1. Ga4P3As [Amm2, orthorhombic]: HSE06@PBE theoretical smallest direct gap 1.913 eV
2. KBiTi2O6 [Fm-3m], at 2 GPa: GLLB-SC theoretical smallest direct gap 4.130 eV; vs experimental value: K0.5Bi0.5TiO3 (alloy, P4mm) at ambient pressure: optical gap 3.01 eV (ceramic, direct, UV-visible)
3. RbAlO2 [Fd-3m, cubic]: LAK theoretical smallest direct gap 4.283 eV
4. Ta3VO10 [Pm, monoclinic], +3% biaxial strain in the (001) plane, other dimensions held: PBEsol theoretical smallest direct gap 1.482 eV
5. TiSiC2 [P3m1, trigonal]: GW (G0W0@PBE) theoretical smallest direct gap 1.764 eV
6. Li8PbO6 [R-3, rhombohedral], -1% biaxial strain in the (11-20) plane: HSE06@PBE theoretical smallest direct gap 4.284 eV
7. Ca2TiSnO6 [P4/mmm, tetragonal], on the lattice of Pb2TiSnO6: PBEsol theoretical smallest direct gap 2.365 eV
8. GeSi3O8 [C2, monoclinic]: PBE theoretical smallest direct gap 5.021 eV
9. Y2AlN3 [P-3m1], at 10 GPa: WC theoretical smallest direct gap 1.257 eV
10. ZnSnCl6, sheet, on the lattice of ZnGeCl6: PBEsol theoretical smallest direct gap 3.105 eV
11. Ag3BiS3 [R3c, rhombohedral]: r2SCAN theoretical smallest direct gap 1.635 eV
12. In2GaAlN4 [I-4, tetragonal]: PBEsol theoretical smallest direct gap 0.950 eV